First-principles data

formula & case & functional & remark & initial-state O 1s binding-energy shift (relative to its element's mean in the defect-free film) [eV] & initial-state O 1s binding-energy shift (relative to the same atom without the defect) [eV] \\
\hline
a-InGaZnO$_4$ (low density, 5.24 g/cc) & O atom (bonded to 1 In, 1 Ga and 1 Zn; to 1 In, 1 Ga and 2 Zn without the defect; 2.06 Å from the defect) at interstitial H (charge +1; as a hydroxyl; nearest metals Ga at 2.4 Å, Zn at 2.5 Å, In at 2.9 Å, Zn at 2.9 Å and Zn at 3.0 Å) & r2SCAN & not checked against measurements; a learned potential made the glass; includes a lasting rearrangement of the glass; without the cell's charged background, about 0.2 eV higher per unit of positive charge; with the core hole its sign may differ & -0.10 & -0.15 \\